formula; system; method; remark; result
Ru(0001), with a quarter layer of O in hcp hollows (2×2); "C atom (bonded to 3 H and Si; C-Si 1.86 Å; one of 4 alike) of intact adsorbed SiMe3(NHSiMe3), coverage 0.99 per nm²"; RPBE ΔSCF on r²SCAN+rVV10 geometries; "its lab check passed, but had no case like this; the hole is probably overscreened in this small cell"; carbon 1s electron binding energy below the Fermi level after calibration against a single experimental peak 284.22 eV
(101)-oriented α-cristobalite SiO2 with a single-silanol surface concentration of 4.9 × 10¹⁴ cm⁻²; "C atom (in C6H15HfO3; bonded to 2 H, O and C; one of 3 alike) of the adsorbed product of the step O-H* + Hf(OEt)4 → O-Hf(OEt)3* + EtOH, surface coverage 0.61 nm⁻²"; PBEsol ΔSCF on r²SCAN+rVV10 geometries; "its lab check passed, but had no case like this; the product may have lower forms"; BE(C 1s) relative to E_vac of the surface prior to adsorption (single-line experimental calibration) 291.72 eV
uncovered (110) face of molybdenum; "C atom (bonded to 3 H and Si; one of 3 alike) of intact adsorbed SiMe3(NEt2), surface coverage 0.89 nm⁻²"; PBEsol ΔSCF on r²SCAN+rVV10 geometries; its lab check passed, but had no case like this; carbon 1s electron binding energy below the Fermi level after calibration against a single experimental peak 284.21 eV
hydroxylated monoclinic HfO2(-111), with 2.3 terminal OH and 2.3 bridging OH per nm²; C atom (bonded to 2 O and C, and to O of the surface) of intact adsorbed CF3COOH, coverage 0.76 per nm²; HSE06 ΔSCF on r²SCAN+rVV10 geometries; "its lab check passed, but had no case like this; at best metastable, as a reacted form is lower; a bond of the surface opens"; BE(C 1s) relative to E_vac of the surface prior to adsorption (single-line experimental calibration) 294.71 eV
H-terminated Si(100)-(2×1) (one H per dimer atom); "C atom (in C8H11O2Si; bonded to H and 2 C; one of 5 alike) of the adsorbed product of the step Si-H* + SiPh(OMe)3 → Si-SiPh(OMe)2* + MeOH, surface coverage 0.85 nm⁻²"; r²SCAN ΔSCF on r²SCAN+rVV10 geometries; "its lab check passed, but had no case like this; the product may have lower forms; less sure, as electrons probably drifted into a level that the hole pulls down"; BE(C 1s) relative to E_vac of the surface prior to adsorption (single-line experimental calibration) 289.26 eV